When Ti₂IrGa₃ in P6₃/mmc, No. 194 is calculated with r²SCAN, the shear modulus μ is 64 GPa and the elastic modulus is 168 GPa.

We ran r²SCAN on CeNiZn₄ in P6̄m2, No. 187 and found that its shear modulus μ is 47 GPa and its elastic modulus is 121 GPa.

When VFe₄ in Fmmm, No. 69 is calculated with r²SCAN, the shear modulus μ is 69 GPa and the elastic modulus is 183 GPa.

When CrIrSb₄C₆O₆F₂₆ in P1, No. 1 is calculated with r²SCAN+rVV10, the shear modulus μ is 6 GPa and the elastic modulus is 16 GPa.

We ran r²SCAN on TiMoB₂ in Amm2, No. 38 and found that its shear modulus μ is 226 GPa and its elastic modulus is 533 GPa.

When Ca2InN in P63/mmc is calculated with r²SCAN, the shear modulus μ is 18 GPa and the elastic modulus is 49 GPa.

We ran r²SCAN on NbVSi₄ in P2, No. 3 and found that its shear modulus μ is 153 GPa and its elastic modulus is 358 GPa.

When BaWN₃ in P2₁/c, No. 14 is calculated with r²SCAN, the shear modulus μ is 34 GPa and the elastic modulus is 87 GPa.

We ran r²SCAN on Sr2Ni9Ga in Cmmm and found that its shear modulus μ is 57 GPa and its elastic modulus is 148 GPa.

We ran r²SCAN on VGa in P4/mmm and found that its shear modulus μ is 68 GPa and its elastic modulus is 172 GPa.

When Zn₅Al₇ in P3̄m1, No. 164 is calculated with r²SCAN, the shear modulus μ is 31 GPa and the elastic modulus is 83 GPa.

When Bi₇AuAs₈S₂₄ in P1, No. 1 is calculated with r²SCAN+rVV10, the shear modulus μ is 17 GPa and the elastic modulus is 45 GPa.